rVV10 predicts that SbBS [R-3m] has a density of states within about 0.2 eV of the Fermi level of 0.165 states/eV per atom.
r²SCAN+rVV10 predicts that Sn₃S₄Te₂ [P3̄m1] has a density of states within about 0.2 eV of the Fermi level of 0.248 states/eV per atom.
DFT (r2SCAN) predicts that Co₃Pd₅ [P4/mmm] (biaxially strained by -1.5% in the (001) plane) has a density of states within about 0.2 eV of the Fermi level of 0.733 states/eV per atom, a spin polarisation near the Fermi level of -59.16 %, a largest spin moment on one atom of 2.216 μB, an orbital moment of the most magnetic element of 0.098 μB, an energy relative to the unstrained cell of 4.867 meV/atom and a mean in-plane stress, positive in tension of -4.247 GPa.
rVV10 gives ZrTaSTe₃ [P3m1] a density of states within about 0.2 eV of the Fermi level of 0.684 states/eV per atom, a shear modulus (Hill average) of 20.44 GPa, a Young's modulus (Hill average) of 51.15 GPa, an elastic constant C11 of 84.45 GPa, an elastic constant C12 of 21.23 GPa and an elastic constant C13 of 16.49 GPa.
DFT-PBEsol predicts that VCo₂Si₃ [R3m] (uniaxial strain ε = +1% along [0001]) has a density of states within about 0.2 eV of the Fermi level of 0.425 states/eV per atom, an energy relative to the unstrained cell of 0.967 meV/atom and a uniaxial stress, positive in tension of 2.640 GPa.
HSE06+D3(BJ) gives 1T-SiTe2 [P-3m1] (-3% uniaxial strain along [11-20]) (remark: doubtful: the k-mesh, or the interpolation on it, may be too coarse) a density of states within about 0.2 eV of the Fermi level of 0.303 states/eV per atom and a mean Fermi velocity of 6.053 10⁵ m/s.
DFT-PBEsol predicts that VTaNbN3 [P3m1] (at 12 GPa) has a density of states within about 0.2 eV of the Fermi level of 0.565 states/eV per atom.
r²SCAN+rVV10 predicts that Co₂InAg₃Au₄ [Amm2] (remark: not the ground state) has a density of states within about 0.2 eV of the Fermi level of 0.366 states/eV per atom, a spin polarisation near the Fermi level of -19.98 % and a largest spin moment on one atom of 2.147 μB.
DFT-PBEsol predicts that Sc₅FeAg₄ [P4/mmm] has a density of states within about 0.2 eV of the Fermi level of 0.860 states/eV per atom, a shear modulus (Hill average) of 35.16 GPa, a Young's modulus (Hill average) of 94.21 GPa, an elastic constant C11 of 143.1 GPa, an elastic constant C12 of 64.42 GPa and an elastic constant C13 of 85.78 GPa.
optB86b-vdW+SOC predicts that WCrPt₂ [Cmmm] (remark: not the ground state) has a density of states within about 0.2 eV of the Fermi level of 0.956 states/eV per atom, a largest spin moment on one atom of 1.864 μB and a largest orbital moment on one atom, in size of 0.019 μB.
WC predicts that Mn₅Co [P6̄2m] (shear strain of +4.5% between the [0001] and [112̄0] directions) has a density of states within about 0.2 eV of the Fermi level of 1.275 states/eV per atom.
DFT-PBEsol gives HfTa₂Ge₂ [P4/mbm] (uniaxial strain ε = +1% along [110]) a density of states within about 0.2 eV of the Fermi level of 0.278 states/eV per atom, an energy relative to the unstrained cell of 1.291 meV/atom and a uniaxial stress, positive in tension of 2.401 GPa.